Computed values

Task: estimate the r2SCAN result for the 11 non-hydroxyl O atoms (those within 4 Å of the defect) at interstitial H (charge +1; as a hydroxyl; nearest metals In at 2.5 Å, In at 2.6 Å, In at 2.7 Å, Zn at 2.9 Å and Ga at 3.2 Å) in low-density non-crystalline InGaZnO$_4$ (mass density 4.75 g/cm³) (remark: not checked against measurements; a learned potential made the glass; without the cell's charged background, about 0.2 eV higher per unit of positive charge).
Answer: average initial-state O 1s BE shift vs. the same atoms in the defect-free cell 0.18 eV

Q: What does r2SCAN give for Zr at the Σ5 (210)[001] symmetric tilt grain boundary in bcc Mo (substituting on the most open Mo site, one solute atom per 0.89 nm²) (remark: this method missed its lab check)?
A: The solute binding energy relative to a substitutional site in bulk Mo, negative if bound is -0.75 eV.

Q: What does PBEsol ΔSCF on r²SCAN+rVV10 geometries give for a surface O atom (bonded to H and Si, and to Hf of the adsorbate; donating an H bond to O; 0.1 Å below the adsorbate-free surface's top heavy atom) beside the adsorbed product of the step O-HfCl3* + H2O2 → O-HfCl2(OOH)* + HCl (earlier: HfCl4 binds at O-H and loses Cl as HCl) on (101) face of alpha-cristobalite SiO$_2$ carrying 4.9 hydroxyls per square nanometre as single silanols (areal coverage of 0.61 per square nanometer) (remark: its lab check passed, but had no case like this; the product may have lower forms)?
A: The O 1s binding energy (referenced to the vacuum level of the adsorbate-free surface, calibrated to one measured line) is 539.33 eV and the binding energy offset of the oxygen 1s photoemission peak from the substrate's own peak is 1.39 eV.

Task: estimate the transition-state theory on optB88-vdW//r²SCAN+rVV10 result for the reaction Ru(EtCp)2 → C14H17Ru* + H* (by C-H scission; Ru(EtCp)2 = bis(ethylcyclopentadienyl)ruthenium) at a full inhibitor layer of diethyl disulfide (bound by Et2S2 → 2 C2H5S*; 2.5 per nm²) on bare Ru(0001) (1.57 nm² cell, gas at 10 Pa) (remark: not checked against measurements; an unconfirmed saddle; the inhibitors move aside, over an unknown barrier; with estimated vibrations).
Answer: Arrhenius activation energy referenced to the adsorbed state at 250 °C 0.59 eV, log10(k/s⁻¹) from the adsorbed state at 250 °C 7.1, lg(k$_{rev}$/s⁻¹), T = 250 °C 10.3 and decadic logarithm of the reaction probability per incident molecule at 250 °C -5.2

Task: estimate the transition-state theory on HSE06-D3(BJ)//r²SCAN+rVV10 result for the reaction imidazole → N2C3H3* + H* (by N-H scission) on amorphous HfO$_2$ surface bearing 6.7 OH groups per nm² (surface cell area 1.19 nm², p = 10 Pa) (remark: r2SCAN+rVV10 missed its lab check on sticking probabilities; one patch of a glass that a learned potential made; the product can fall back, so it assumes a further step that takes 1 s; with estimated vibrations).
Answer: base-10 logarithm of the per-site net rate in s⁻¹ at 150 °C, assuming no competing reactions -6.3, base-10 logarithm of the per-site net rate in s⁻¹ at 250 °C, assuming no competing reactions -5.3, base-10 logarithm of the per-site net rate in s⁻¹ at 350 °C, assuming no competing reactions -5.9 and base-10 logarithm of the per-site net rate in s⁻¹ at 450 °C, assuming no competing reactions -7.0